We ran r2SCAN on Ta substituting for Hf in HfTiO4 (space group P21212) (1 in 4) and found that its total magnetization of the cell is 1 Bohr magnetons and its max. atomic spin moment ms is 0.323 Bohr magnetons.
We ran PBEsol+D3(BJ) on a carbon-for-nitrogen substitution (next to 3 Al and 1 Ga) in ordered Ga₀.₅Al₀.₅N (space group Pmn2₁, No. 31) (1 in every 16 substituted) and found that its total magnetization of the cell is 1 Bohr magnetons and its max. atomic spin moment ms is 0.406 Bohr magnetons.
When an aluminum-for-germanium substitution in GeSi₂O₆ (space group C2, No. 5) (25% Al doping) is calculated with PBE, the total magnetization of the cell is 1 Bohr magnetons and the max. atomic spin moment ms is 0.141 Bohr magnetons.
We ran HSE03 on a neutral Sb-on-Ga antisite in InGaAsSb (space group P3m1) (36-atom cell) (remark: doubtful: the run may have ended in a false, metastable or unconverged electronic or spin state) and found that its total magnetization of the cell is 0.093 Bohr magnetons and its max. atomic spin moment ms is 0.002 Bohr magnetons.